Calculated properties

According to LDA, a germanium-for-phosphorus substitution (site 3 of 3) in ordered In0.25Al0.75P0.75As0.25 [Pmm2] (substituted fraction x = 1/12) has a substitution energy of 2.24 eV. At the BEEF-vdW level, Au substituting for Co in D019 WCo3 [P63/mmc] (1 in 18) (remark: doubtful: it includes the strain energy of another functional's geometry) shows a substitution energy of 1.65 eV. At the MS0 level, a lutetium-for-barium substitution (9-fold site) in barium vanadium oxide (Ba5V5O14) [P-3m1] (substituted fraction x = 1/5) (remark: doubtful: it includes the strain energy of another functional's geometry) shows a substitution energy of 1.57 eV. According to r2SCAN, a lutetium-for-scandium substitution in Sc2RuNi intermetallic [Fm-3m] (substituted fraction x = 1/16) has a substitution energy of 0.30 eV. According to vdW-DF3-opt2, a phosphorus-for-indium substitution in corundum-type diindium trioxide [R-3c] (substituted fraction x = 1/16) (remark: doubtful: it includes the strain energy of another functional's geometry) has a substitution energy of 1.65 eV. According to PBEsol, a silicon-for-nitrogen substitution (site 2 of 3) in Al4N3P [Pm] (substituted fraction x = 1/12) has a substitution energy of 5.60 eV. According to SOGGA11, Ru substituting for Zr in ZrSe3 [P21/m] (1 in 8) (remark: doubtful: it includes the strain energy of another functional's geometry) has a substitution energy of 4.99 eV. At the LDA level, a palladium-for-manganese substitution in manganese aluminium boride MAB phase [Cmmm] (substituted fraction x = 1/10) (remark: doubtful: it includes the strain energy of another functional's geometry) shows a substitution energy of 1.67 eV. According to PBEsol, Ca substituting for Cr (12-fold site) in Cr23C6 [Fm-3m] (1 in 23) has a substitution energy of 2.82 eV. At the r2SCAN level, a palladium-for-copper substitution in GeCu2O4 [Fddd] (substituted fraction x = 1/8) shows a substitution energy of 0.94 eV. According to BLYP, a gallium-for-silicon substitution in silicon diphosphate [P21/c] (substituted fraction x = 1/4) (remark: doubtful: it includes the strain energy of another functional's geometry) has a substitution energy of 3.81 eV. At the r2SCAN level, Al substituting for Ga in CaScGa [P4/nmm] (1 in 8) shows a substitution energy of 0.86 eV. According to HSE06, La substituting for Sr in Ba5Sr2Ca5 [C2/m] (1 in 6) has a substitution energy of 0.53 eV. According to WC, a tellurium-for-phosphorus substitution (next to 4 In) in ordered In0.5Ga0.5P [P-4m2] (substituted fraction x = 1/12) (remark: doubtful: it includes the strain energy of another functional's geometry) has a substitution energy of 1.07 eV. At the r2SCAN level, an yttrium-for-magnesium substitution in NiAs-type magnesium telluride [P63/mmc] (substituted fraction x = 1/18) (remark: doubtful) shows a substitution energy of -0.77 eV. At the PET-OMat-S+D3(BJ) (machine-learned potential) level, a tellurium-for-selenium substitution (site 1 of 3) in monoclinic diarsenic triselenide [P21/c] (substituted fraction x = 1/24) shows a substitution energy of 0.35 eV. According to r2SCAN+rVV10, a platinum-for-iron substitution (next to 12 Ni) in MnFe3Ni8 intermetallic [F222] (substituted fraction x = 1/9) (remark: doubtful: it includes the strain energy of another functional's geometry) has a substitution energy of 0.03 eV. According to r2SCAN-L, a tellurium-for-sulfur substitution in zirconium sulfide (Zr2S) [P-3m1] (substituted fraction x = 1/9) (remark: doubtful: it includes the strain energy of another functional's geometry) has a substitution energy of 3.02 eV. At the PBEsol level, Pt substituting for Si in stannite Cu2HgSiTe4 [I-42m] (1 in 5) shows a substitution energy of 0.48 eV. At the r2SCAN level, Se substituting for O (next to 2 Ti) in Ruddlesden-Popper Sr2TiO4 [I4/mmm] (1 in 20) shows a substitution energy of 6.29 eV. At the rev-vdW-DF2 level, Pt substituting for Ag in Ca2AgSi3 [Fmmm] (1 in 4) shows a substitution energy of -1.90 eV. According to AM05, As substituting for Ge in Ti2PtNiGe2 [P-4m2] (1 in 8) (remark: doubtful: it includes the strain energy of another functional's geometry) has a substitution energy of 0.27 eV. According to PBEsol, a lead-for-arsenic substitution in skutterudite LaRu4As12 (substituted fraction x = 1/24) has a substitution energy of 1.75 eV. According to SevenNet-l3i5 (machine-learned potential), an antimony-for-selenium substitution (site 3 of 3) in Hf3Sn2S7Se3 [P3m1] (substituted fraction x = 1/9) (remark: doubtful: it includes the strain energy of another functional's geometry) has a substitution energy of 1.10 eV.